the reaction WBr5(g) + 5/3 NH3(g) → W(s) + 5/6 N2(g) + 5 HBr(g) by ωB97M-V with measured sublimation enthalpies (remark: this method missed its lab check) → reaction enthalpy at 298 K 0.77 eV
amorphous mixed oxide of indium, gallium and zinc in the atomic proportions 3:2:1, Zn atom (bonded to 4 O; 3.82 Å from the defect) at an O vacancy (charge 0; the missing O was bonded to 1 In, 1 Ga and 1 Zn; nearest metals Zn at 1.5 Å, Ga at 1.7 Å, In at 2.5 Å, In at 3.1 Å and Ga at 3.4 Å) by r2SCAN meta-GGA (remark: not checked against measurements; a learned potential made the glass; with the core hole its sign may differ) → initial-state Zn 1s binding-energy shift (relative to its element's mean in the defect-free film) 0.11 eV, initial-state Zn 1s binding-energy shift (relative to the same atom without the defect) -0.02 eV
hydroxyl-covered α-phase Al2O3(0001), terminal OH 5.1 nm⁻², bridging OH 5.1 nm⁻², etch step *Al + *OH + HBr(g) → *Al-Br + H2O(g) (HBr turning OH into H2O), periodic slab with a lateral area of 1.37 nm² by HSE06-D3(BJ)//r²SCAN+rVV10 (remark: not checked against measurements; a barrierless path may exist; a higher saddle may lie on the way; other bonds change too; the saddle covers only a later part of the step) → activation barrier (from the start of the path) 0.10 eV, transition-state energy (relative to the separated reactants) -0.91 eV
gas-phase proton-transfer reaction RhF6 + CH3CH2OH → Rh(CH3CH2O)F5 + HF by PBE0-D3(BJ)//ωB97X-D3(BJ) (remark: the same calculation in ωB97M-V missed its lab check on activation energies; spin-contaminated) → transition-state enthalpy at 298 K (relative to the separated reactants, doublet path, step 1 of 2) -73.8 kJ/mol
reaction AlH2(Cp)* → AlH2* + (Cp)* on Al-terminated Ni2Al3(10-11) by RPBE//rev-vdW-DF2 (remark: this method puts whole depositions too far uphill; an adsorbate's ring lies on the surface, and has nearly left its metal) → reaction energy (each species adsorbed separately) -0.67 eV
amorphous InGaO_x (In/Ga = 1/5), O atom (bonded to 3 Ga; 3.74 Å from the defect) at interstitial H (charge +1; as a hydroxyl; nearest metals Ga at 2.4 Å, Ga at 2.5 Å, In at 2.5 Å, Ga at 2.7 Å and Ga at 3.3 Å) by LAK on r²SCAN geometries (remark: such values missed their lab check; a learned potential made the glass) → quadrupole coupling C_Q of ¹⁷O 6.24 MHz
N1 Ti1 in Fm-3m, Y diffusion by exchange with a vacancy, on the Ti sublattice, in a pair with one Ti vacancy by RPBE on r²SCAN geometries (remark: the same calculation in r2SCAN missed its lab check) → activation energy of diffusion at a fixed vacancy concentration 3.32 eV
dissociation of adsorbed (CH3)2NNH2 to adsorbed N(CH3)2 and NH2 on the Ru(0001) surface with CH3 preadsorbed at a coverage of 5.9 nm⁻², simulation cell of 1.02 nm² in the surface plane by RPBE//rev-vdW-DF2 (remark: the reactant is unbound in this method, so this means little) → activation barrier from the adsorbed reactant 0.95 eV
bare β-Ga2O3(010), F atom (in F5W; bonded to W, and to Ga of the surface; F-W 2.28 Å, F-surface Ga 1.84 Å) of reacted WF6 (split into F5W (on Ga and O) and F (on Ga)), coverage 0.73 per nm² by PBEsol ΔSCF on r²SCAN+rVV10 geometries (remark: not checked against measurements; the surface is metastable, as it has a lower form; other products may be lower) → core-level F 1s binding-energy shift (relative to F bonded to W in gaseous WF6) -2.50 eV
amorphous GaZnO_x (Ga/Zn = 5/1), Ga atom (with a share of the trapped electrons; neighbours O at 1.80, 1.90 and 1.96 Å; nearest metal Ga at 2.35 Å; 1.77 Å from the defect) at an O vacancy holding one H (charge -1; as H on metal; the missing O was bonded to 3 Ga; nearest metals Ga at 1.8 Å, Ga at 1.8 Å, Ga at 1.9 Å, Zn at 3.6 Å and Ga at 3.6 Å) by r2SCAN meta-GGA (remark: a learned potential made the glass; metals trap two of the electrons) → gain of s electrons in the atom's sphere (relative to the same atom without the defect) 0.11
InGaZnO4 (amorphous, low density, 5.53 g/cm³), Zn atom (bonded to 4 O; 2.42 Å from the defect) at interstitial H (charge +1; as a hydroxyl; nearest metals Ga at 2.3 Å, Zn at 2.4 Å, Zn at 2.5 Å, Zn at 2.5 Å and Ga at 2.9 Å) by r2SCAN meta-GGA (remark: such values missed their lab check; a learned potential made the glass) → quadrupole coupling C_Q of ⁶⁷Zn -34.3 MHz, field-gradient asymmetry η 0.55
acetic acid adsorbed on α-quartz SiO2(10-10) with 7.6 vicinal silanols per nm², coverage 0.76 per nm², intact by RPBE-D3//r²SCAN+rVV10 (remark: the same calculation in r2SCAN+rVV10 missed its lab check) → adsorption energy (negative if bound) -0.58 eV
Ga on the As sublattice near the interface of an In0.5Ga0.5As film pseudomorphic to InP(001), at a depth of 3.8 Å in the In0.5Ga0.5As from interface 1, with 2 Ga + 2 In as nearest neighbors by HISS (remark: one site in one model; the same calculation in HSE06 missed its lab check) → effective correlation energy U (charge +1) 0.31 eV, effective correlation energy U (charge 0) 0.47 eV, effective correlation energy U (charge -1) 0.38 eV
Si-I, Ge-Te pair (GeSi–TeSi), charge 0, atom: Ge with 3 Si at 2.36 to 2.37 Å and 1 Te at 2.76 Å, part of the defect by HSE06 ΔSCF on r²SCAN geometries (remark: such values missed their lab check; one k-point can split like atoms by about 0.3 eV; less sure, as charge may have moved towards the hole) → core-level Ge 2p binding-energy shift (relative to Ge on Si's site at charge 0) -0.11 eV
the reaction ScCp3(g) + 5/2 SiH2Cl2(g) → ScSi(s) + 3 CpH(g) + 3/2 SiHCl3(g) + 1/2 HCl(g) by CCSD(T) with measured sublimation enthalpies and rev-vdW-DF2's formation energy of the solid → reaction enthalpy at 298 K 1.98 eV
atomic C on the Al/Ru-terminated RuAl(110) surface, 1.3 C atoms/nm², most stable site by RPBE on rescaled rev-vdW-DF2 geometries (remark: the same calculation in rev-vdW-DF2 missed its lab check on pure metals) → adsorption energy (C taken from gaseous CH4 minus 2 H2, negative if exothermic) 1.51 eV
pristine copper (100) substrate, N atom (in C2H6N; bonded to 2 C, and to 2 Cu of the surface) of reacted Sn(NMe2)4 (split into C6H18N3Sn (on Cu) and C2H6N (on Cu)), θ = 0.99 nm⁻² by RPBE ΔSCF on r²SCAN+rVV10 geometries (remark: not checked against measurements; other products may be lower) → core-level N 1s binding-energy shift (relative to N bonded to 2 C and Sn in gaseous Sn(NMe2)4, after adding the adsorbate-free surface's work function) -1.21 eV
zinc-blende GaP in F-43m, Mg on Ga's site next to Zn on Ga's site, charge -1, spin 1/2, about Cs symmetry, nucleus: Mg with 4 P at 2.45 to 2.52 Å, part of the defect, 2.52 Å from the atom with the most spin by r²SCAN on HSE06 geometries (remark: probably depends on the cell's size) → quadrupole coupling eQVzz/h of ²⁵Mg 4.21 MHz, net spin on the atom (in its Voronoi cell) 0.034 electrons
pristine (110) face of NiAl, ordered monolayer of C6H6O (R-OH → RO* + ½ H2, R = phenyl), 4.33 molecules/nm², 2 per cell by rev-vdW-DF2 → mean number of bonds to the surface 2 per molecule, mean bond length from the molecule's O to the surface's Al 1.96 Å
rhombohedral LaAlO3, Co dopant on an Al site (CoAl), net magnetization 3 μB (q = -1), 2 μB (q = -2) by DD-r²SCAN (remark: a lower electronic state was found; such values missed their lab check) → vertical photoionization energy (electron release from charge -2) 1.41 eV, vertical emission energy if radiative (hole capture at charge -2) 4.83 eV
reaction Si2Cl6* → 2 SiCl3* on Co/Si-terminated CoSi(100) precovered with 6.8 Cl per nm², simulation cell of 1.17 nm² in the surface plane by r²SCAN+rVV10//rev-vdW-DF2 (remark: the same calculation in rev-vdW-DF2 missed its lab check on clean surfaces' barriers; the energy of spin polarization is rev-vdW-DF2's; the layer rearranges into a higher form than its reference, and a lower one may exist; only an estimate, as no saddle converged; the slab's lower magnetic state isn't used) → activation barrier from the adsorbed reactant 3.85 eV, energy of the transition state relative to the gas-phase reactant 3.34 eV
amorphous SiOₓ with x = 1.5 (modelled as Si44O66), reaction Si-O + H2 → Si-H + H-O of one molecule with one Si-O bond, at one 1.63 Å bond picked as typical, with the attacked Si bonded to 3 O and 1 Si, and the leaving O to 2 Si at an angle of 146° to the bond by r²SCAN+rVV10 (remark: this method missed its lab check on reaction energies; the glass is a bond-switching model) → free energy of reaction (each gas at 1 bar, 25 °C) 2.20 eV, free energy of reaction (each gas at 1 bar, 400 °C) 2.67 eV, free energy of reaction (each gas at 1 bar, 900 °C) 3.30 eV
Mn substitution for Al at the coincidence-lattice interface between RuAl(110) and O-terminated α-quartz SiO2(0001), one solute atom per 1.26 nm², with SiO2 strained 1.1% and -1% to fit a 10:6 surface-cell match at 0° rotation by r2SCAN meta-GGA (remark: this method missed its lab check; an idealized interface, with no sites tried inside the SiO2; the partner has distorted; the host has moments that may be an artifact; the interface was relaxed in a higher electronic state; the conductor would break within itself first; the fracture surfaces are metastable; the bare oxygen-rich face may have a lower form) → Rice-Wang change in the work of separation per solute atom (negative if embrittling) (solute on the RuAl fracture surface) -0.24 eV, change in the work of separation per area (solute on the RuAl fracture surface) -0.03 J/m²
bare, unpassivated (111) Cu2O, surface Cu atom (bonded to O, and to Cl of the adsorbate; 0.6 Å below the adsorbate-free surface's top heavy atom) beside reacted SiH2Cl2 (split into ClH2Si (on Cu and O) and Cl (on Cu)), θ = 0.81 nm⁻² by HSE06 ΔSCF on r²SCAN+rVV10 geometries (remark: its lab check passed, but had no case like this; another termination may be more stable; the surface is metastable, as it has a lower form; includes a rearrangement of the slab; its calibration, in a metal, may not carry over; other products may be lower; less sure for a transition metal in a compound) → core-level Cu 2p3/2 binding energy (from the vacuum level of the adsorbate-free surface, calibrated to one measured line) 937.85 eV
amorphous GaZnO_x (Ga/Zn = 1/2), Zn atom (bonded to 4 O; 3.43 Å from the defect) at an O vacancy (charge 0; the missing O was bonded to 3 Ga; nearest metals Ga at 1.4 Å, Ga at 1.7 Å, Ga at 2.4 Å, Zn at 3.4 Å and Zn at 3.7 Å) by HSE06 on r²SCAN geometries (remark: such values missed their lab check; a learned potential made the glass; includes a lasting rearrangement of the glass) → quadrupole coupling C_Q of ⁶⁷Zn -18.0 MHz
gaseous Nb(OMe), name: methoxoniobium by G0W0@ωB97X-D3(BJ)//ωB97X-D3(BJ) (remark: not checked against measurements) → binding energy of occupied level 1 (counted from the highest, with levels of like energy grouped) 6.7 eV, binding energy of occupied level 2 (counted from the highest, with levels of like energy grouped) 6.9 eV, binding energy of occupied level 3 (counted from the highest, with levels of like energy grouped) 7.1 eV, binding energy of occupied level 4 (counted from the highest, with levels of like energy grouped) 10.7 eV, binding energy of occupied level 5 (counted from the highest, with levels of like energy grouped) 11.0 eV, binding energy of occupied level 6 (counted from the highest, with levels of like energy grouped) 14.8 eV
gaseous PH(OMe), name: hydrido(methoxo)phosphorus by G0W0@ωB97X-D3(BJ)//ωB97X-D3(BJ) (remark: not checked against measurements) → binding energy of occupied level 7 (counted from the highest, with levels of like energy grouped) 15.2 eV, binding energy of occupied level 8 (counted from the highest, with levels of like energy grouped) 15.5 eV, binding energy of occupied level 9 (counted from the highest, with levels of like energy grouped) 16.3 eV, binding energy of occupied level 10 (counted from the highest, with levels of like energy grouped) 16.5 eV, binding energy of occupied level 11 (counted from the highest, with levels of like energy grouped) 19.3 eV, binding energy of occupied level 12 (counted from the highest, with levels of like energy grouped) 19.9 eV
atomic H on the Mo/Si-terminated tetragonal MoSi2(110) surface, 1.9 × 10¹⁴ H atoms/cm², lowest-energy position by RPBE on rescaled rev-vdW-DF2 geometries (remark: the same calculation in rev-vdW-DF2 missed its lab check on pure metals) → adsorption energy (H taken from gaseous ½ H2, negative if exothermic) -0.13 eV
a shorted capacitor of polar (Pca21) HfO2 (001) between Ti-ended TiN(111) electrodes, 8 cation planes thick, rock-salt TiN strained to fit the film, abrupt single-domain model, polarization counted from cubic fluorite, polarized from bottom to top, with one O moved from the film's outermost layer into the electrode at the bottom interface, one per 79 Å², neutral cell, planes counted from the interface that the polarization points away from by r²SCAN+rVV10 (remark: not checked against measurements; an electrode reconstructed; the defect may be spread over several sites) → defect-induced band shift relative to the Fermi level in cation plane 7 0.02 eV, defect-induced band shift relative to the Fermi level in cation plane 8 0.00 eV
cubic Y2O3 in Ia-3, Si dopant on an Y site (SiY), Y site in a shell of 6 O, mean radius 2.28 Å, charge states +1 and 0 with net moments of 0 μB and 1 μB respectively by HSE06 hybrid DFT (remark: one charge is never the lowest (negative U)) → mass-weighted displacement ΔQ between the charge states (+1/0) 2.59 amu^½ Å, largest displacement of an atom between the charge states (+1/0) 0.14 Å
Al2 Au1 in Fm-3m, Mg impurity, element-rich limits at μi = μi(pure element) or where a vacancy formation energy reaches zero, other compounds neglected by optB86b-vdW on r²SCAN geometries (remark: the same calculation in r2SCAN missed its lab check) → equilibrium activation energy of diffusion by Al vacancies, from its most stable site (Au-rich) 1.98 eV, equilibrium activation energy of diffusion by Al vacancies, from its most stable site (Al-rich) 2.64 eV
amorphous WO3, reaction W-O + H2O → W-OH + H-O of one molecule with one W-O bond, at one 1.69 Å bond picked as typical, with the attacked W bonded to 5 O, and the leaving O to 1 W by transition-state theory on r²SCAN+rVV10 (remark: not checked against measurements; a learned potential made the glass; its cells are open ones, with large voids; the search is unsure in glasses with a metal; the attacked bond doesn't fully break; no tunnelling or back reaction) → log10 of the rate constant in s⁻¹ (once the molecule is beside the bond, 400 °C) 6.2, log10 of the rate per bond in s⁻¹ (in equilibrium with the gas at 1 bar, 400 °C) 2.9, log10 of the rate constant in s⁻¹ (once the molecule is beside the bond, 900 °C) 9.0, log10 of the rate per bond in s⁻¹ (in equilibrium with the gas at 1 bar, 900 °C) 4.0